Computed values

DFT-r2SCAN predicts that Pt3SrTl2 (space group P6/mmm, hexagonal) has an electronic density of states near the Fermi level (within about 0.2 eV) of 0.269 states/eV per atom.

r²SCAN+D4 predicts that Ba2SrCd2 (space group P-3m1) (on the lattice of Ba2SrIn2) has an electronic density of states near the Fermi level (within about 0.2 eV) of 1.135 states/eV per atom.

vdW-DF2 gives AgAl3Co2 (space group P4/mmm, tetragonal) an electronic density of states near the Fermi level (within about 0.2 eV) of 0.508 states/eV per atom, a ħω_p (directional average) of 4.444 eV, an ωp (basal plane) of 4.078 eV, a ħω_p,c of 5.098 eV, a (ρλ)_avg over directions of 12.43 10⁻¹⁶ Ω m² and an ab-plane ρ × λ of 13.48 10⁻¹⁶ Ω m².

HSE12s+SOC predicts that CuIn4Ni (space group P4/mmm, tetragonal) has an electronic density of states near the Fermi level (within about 0.2 eV) of 0.284 states/eV per atom.